DFT results

| formula | symmetry | case | observed | functional | remark | formation energy from the elements [eV per atom] |
|---|---|---|---|---|---|---|
| GaSe | - | sheet | - | r2SCAN | - | -0.66 |
| Ge4SSe3 | Pmc2_1, orthorhombic | - | - | r2SCAN | doubtful: it includes the strain energy of another functional's geometry | -0.21 |
| O9Re2W | P-3m1, trigonal | - | - | r2SCAN | - | -1.86 |
| Mo2Te6W | - | 2D sheet | - | PBEsol | - | -0.21 |
| O4TiZr | C2/m, monoclinic | - | O4TiZr (Pbcn): formation enthalpy = -2024.1 kJ/mol (298 K) | PBEsol | doubtful: it includes the strain energy of another functional's geometry | -3.35 |
| As2Na2Pd | Cmcm, orthorhombic | - | - | r2SCAN | doubtful: it includes the strain energy of another functional's geometry | -0.53 |
| CsKAgSbCl6 | F-43m | - | - | PBE | doubtful: it includes the strain energy of another functional's geometry | -1.29 |
| GeSi5 | Imm2, orthorhombic | - | - | optB88-vdW | doubtful: it includes the strain energy of another functional's geometry | 0.01 |
| SiTi | Cmmm, orthorhombic | - | SiTi (Pnma): formation enthalpy = -39.2 kcal/mol (298 K) | revPBE | - | -0.51 |
| Al2NP | R3m, rhombohedral | - | - | PBE+D3(BJ) | doubtful: it includes the strain energy of another functional's geometry | -0.71 |
| Mo2Se2TeS | - | sheet | - | PBE | - | -0.52 |
| GeN4SiZn2 | P2_1, monoclinic | - | - | PET-OMat-S (machine-learned potential) | - | -0.54 |
| S4TaW | P-3m1, trigonal | - | - | rev-vdW-DF2 | - | -1.07 |
| WMoGe2Si2 | Amm2 | - | - | PET-OMat-S (machine-learned potential) | - | -0.19 |
| Pt2Se6Sn | C2/m, monoclinic | - | - | rev-vdW-DF2 | doubtful: it includes the strain energy of another functional's geometry | -0.35 |
| BiGeSbTe4 | R3m, rhombohedral | 2D sheet, 1 layer | - | PET-OMat-S (machine-learned potential) | doubtful: it includes the strain energy of another functional's geometry | -0.13 |